* dissociation step P2* → 2P* on the silicon-terminated (011) surface of IrSi (indexed with b < a < c): harmonic transition-state theory on rev-vdW-DF2 (remark: this method missed its lab check on barriers) log10 of the forward rate constant in s⁻¹ (200 °C) 4.0, log10 of the forward rate constant in s⁻¹ (300 °C) 5.5, log10 of the forward rate constant in s⁻¹ (400 °C) 6.6, log10 of the backward rate constant in s⁻¹ (300 °C, per site at unit coverages) 10.1
* gas-phase dissociative electron attachment e⁻ + GaH(NMe2)2 → GaH(NMe2)⁻ + NMe2: B2GP-PLYP-D3(BJ)//ωB97X-D3(BJ) (remark: not checked against measurements) thermochemical threshold energy at 0 K 2.01 eV
* rutile GeO2 (P42/mnm), Cu on Ge's site, in its lowest form at each charge: r2SCAN (remark: not checked against measurements) relaxation volume (charge -2, Fermi level at the valence band top) 8.0 Å³, relaxation volume (charge -2, Fermi level at the conduction band bottom) -8.4 Å³
* amorphous InGaZnO4, Ga atom (neighbours O at 1.92, 1.95, 1.98, 2.00 and 2.03 Å; H at 1.83 Å; nearest metal Zn at 2.85 Å; 1.83 Å from the defect) at interstitial H (charge -1; as H on metal; nearest metals Ga at 1.8 Å, In at 1.9 Å, Ga at 2.7 Å, Zn at 3.0 Å and In at 3.1 Å): r²SCAN ΔSCF (remark: not checked against measurements; a learned potential made the glass; usually not the lowest form at this charge; without the cell's charged background, about 0.2 eV higher per unit of positive charge) core-level Ga 2p binding-energy shift (relative to its element's mean in the defect-free film) -0.46 eV
* gas-phase dissociative ionization e⁻ + B(OEt)2 → B(OEt)⁺ + OEt + 2 e⁻: PBE0-D3(BJ)//ωB97X-D3(BJ) (remark: not checked against measurements; a structure keeps a stray imaginary mode) thermochemical threshold energy at 0 K 12.26 eV
* CH2CCH2 adsorbed on N-terminated ε-TaN(10-11): detailed balance with unit sticking on RPBE//rev-vdW-DF2 (remark: the same calculation in rev-vdW-DF2 missed its lab check on binding energies) log10 of the desorption rate constant in s⁻¹ (200 °C) -6.2, log10 of the desorption rate constant in s⁻¹ (300 °C) -2.0, log10 of the desorption rate constant in s⁻¹ (400 °C) 1.0
* interstitial H atom in the subsurface layers of the Al/Ir-terminated IrAl(110) slab, most favorable subsurface site in the top 2.15 Å for the most weakly adsorbed atom at a coverage of 9.8 H atoms per nm² (5 per supercell), the rest left on the surface: rev-vdW-DF2 largest displacement of a host atom (in the cell, from all its H atoms together) 0.25 Å, strain energy of the host lattice (in the cell, from all its H atoms together) 0.44 eV
* H-passivated Si0.5Ge0.5(100)-2×1 surface with one H atom per dimer atom, band of the rock of CH3 bonded to Si (mixed with the antisymmetric Si-C stretch of CH3 bonded to Si; the 3rd highest in wavenumber of 3 such; 3 modes per cell) at the reacting site after the step Si-H* + SiMe3(NMe2) → Si-SiMe3* + HNMe2, cell area 1.2 nm²: r²SCAN+rVV10 (remark: one random arrangement of the alloy; the product may have lower forms) harmonic wavenumber of the band's lowest mode 674 cm-1, harmonic wavenumber of the band's highest mode 694 cm-1
* amorphous InGaZnO_x (In/Ga/Zn molar ratio 5/1/6), In atom (neighbours O at 2.07, 2.09, 2.13, 2.21 and 2.39 Å; nearest metal In at 3.27 Å; 2.24 Å from the defect) at an O vacancy (charge +1; the missing O was bonded to 4 In; nearest metals In at 1.7 Å, In at 2.2 Å, In at 2.3 Å, In at 2.4 Å and Zn at 3.7 Å): HSE06 on r²SCAN geometries (remark: not checked against measurements; a learned potential made the glass; it may ionize in a larger cell; this method's Ga and In couplings were 30 to 70% too small in two measured radicals; the isotropic part lacks core polarization; this form is never the stable one in HSE06) isotropic ¹¹⁵In hyperfine coupling 450 MHz, principal ¹¹⁵In hyperfine value (smallest in size) 442 MHz, principal ¹¹⁵In hyperfine value (middle in size) 443 MHz, principal ¹¹⁵In hyperfine value (largest in size) 464 MHz
* gas-phase dissociative electron attachment e⁻ + SnMeI2 → SnMeI + I⁻: r²SCAN-D4//ωB97X-D3(BJ) (remark: not checked against measurements) thermochemical threshold energy at 0 K -1.39 eV
* wurtzite-type ZnO with lithium substituted on 16.7% and indium on 16.7% of the cation sites, no applied stress, one SQS realization with cell contents Zn32Li8In8O48: r²SCAN+rVV10 (remark: not checked against measurements) longitudinal sound speed along c at open circuit 5.50 km/s
* p(2×2)-O/Ir(111) (0.25 ML, fcc hollow), surface Ir atom (bonded to 9 Ir, and to O of the adsorbate; 1.2 Å below the adsorbate-free surface's top heavy atom; one of 2 alike) beside intact adsorbed hexafluoroacetylacetone (enol), coverage = 0.98/nm2: PBEsol ΔSCF on r²SCAN+rVV10 geometries (remark: its lab check passed, but had no case like this; a bond of the surface opens) core-level Ir 4f7/2 binding energy (from the Fermi level, calibrated to one measured line) 60.53 eV, core-level Ir 4f7/2 binding-energy shift (relative to the substrate's own line) -0.28 eV